DFT results

At the DD-RSH-CAM level, Gd_Al in zinc-blende AlP shows a distance from the Gd atom to its nearest neighbour, P (charge +2) of 2.74 Å, a displacement of the Gd atom from the lattice site (charge +2) of 0.94 Å, a distance from the Gd atom to its nearest neighbour, P (charge +1) of 2.66 Å, a displacement of the Gd atom from the lattice site (charge +1) of 0.62 Å, a distance from the Gd atom to its nearest neighbour, P (charge 0) of 2.63 Å and a displacement of the Gd atom from the lattice site (charge 0) of 0.19 Å.